[rigid-ion Morse (force field)] cubic BaSr3O4 (Pm-3m, #221), +1% equibiaxial strain in (001): softest optical mode frequency at q = 0 (negative if unstable) = 77.71 1/cm
[r²SCAN] ScNi4Ga (Cmmm): softest optical mode frequency at q = 0 (negative if unstable) = 93.95 1/cm